DFT results

r2SCAN on HSE06 geometries gives a substitutional Os impurity at the Zr site in monoclinic zirconium oxide (charge +2, spin 1, about C1 symmetry, nucleus: O with 1 Os at 1.93 Å and 2 Zr at 2.19 to 2.21 Å, 1.93 Å from the atom with the most spin) (remark: in a test radical the isotropic part was over 25% off the all-electron value) a ¹⁷O isotropic hyperfine coupling constant of -11.4 MHz and an axial component of the ¹⁷O hyperfine tensor, (A∥ − A_iso)/2 of -9.83 MHz. r2SCAN on HSE06 geometries gives Ba on Hf's site next to S on O's site in monoclinic HfO2 (P21/c) (charge +1, spin 1/2, on the O site with 3 Hf at a mean 2.08 Å, about C1 symmetry, nucleus: O with 1 S at 2.02 Å and 3 Hf at 2.14 to 2.22 Å, 2.02 Å from the atom with the most spin) (remark: this charge is never the stable one; in a test radical the isotropic part was over 25% off the all-electron value) a ¹⁷O isotropic hyperfine coupling constant of -46.8 MHz and an axial component of the ¹⁷O hyperfine tensor, (A∥ − A_iso)/2 of -29.5 MHz.